DFT results

OFR2 run on Ga₃BN₂As₂ (Cm, #8) finished: enthalpy of formation = -0.24 eV per atom
r2SCAN run on SrSnV2O8 (P-3m1) finished: enthalpy of formation = -2.56 eV per atom
r2SCAN run on CuIrLi₄ (I422, #97) finished: enthalpy of formation = -0.02 eV per atom
MACE-MPA-0 (machine-learned potential) run on ZnHg₂CdTe₄ (Cm, #8) finished: enthalpy of formation = -0.33 eV per atom
LDA run on SnSb₂Te₄ (R3̄m, #166) (remark: doubtful: it includes the strain energy of another functional's geometry) finished: enthalpy of formation = -0.15 eV per atom; vs lab value: formation enthalpy -140.4 kJ/mol (298 K, EMF)
TM run on Rh₂Zr (Fd3̄m, #227) finished: enthalpy of formation = -0.59 eV per atom
OFR2 run on PdRuYLa (F4̄3m, #216) finished: enthalpy of formation = -0.48 eV per atom
MACE-MPA-0 (machine-learned potential) run on Ni₄PdCo (F4̄3m, #216) finished: enthalpy of formation = 0.14 eV per atom